First-principles data

organosilicate glass (SiCOH) with CH2 as a quarter of its bridges (modelled as Si32C16O48H32), reaction Si-C + NH3 → Si-NH2 + H-C of one molecule with one Si-C bond, at one 1.86 Å bond picked for a low transition state, with the attacked Si bonded to 2 O and 2 C, and the leaving C to 2 H and 2 Si at angles of 105°, 106° and 126° to the bond, before the molecule comes; r²SCAN+rVV10 (remark: the glass is a bond-switching model); net Bader charge of the silicon atom under attack 3.04 e; partial charge (Bader) on the leaving C -1.46 e